Calculated properties

1. Pd3Cu2Au2 (C2/m): DFT (r2SCAN) unsigned quadrupole coupling constant (QCC) of Au 32.5 MHz, Au NQR frequency ν_NQR (highest line) 16.5 MHz
2. CuAuZn4 (C2/m): DFT (r2SCAN) unsigned quadrupole coupling constant (QCC) of Au 218 MHz, Au NQR frequency ν_NQR (highest line) 110 MHz
3. tetragonal TiIr2Pt (P4/mmm, tetragonal): DFT (r2SCAN) unsigned quadrupole coupling constant (QCC) of Ir 109 MHz, Ir NQR frequency ν_NQR (highest line) 58.3 MHz, electric field gradient (EFG) Vzz at platinum nuclei -2.46 ×10²¹ V/m², EFG asymmetry parameter η at the Pt site 0.00
4. orthorhombic ScAuZn3 (Imm2, orthorhombic): DFT (r2SCAN) unsigned quadrupole coupling constant (QCC) of Au 69.4 MHz, Au NQR frequency ν_NQR (highest line) 38.9 MHz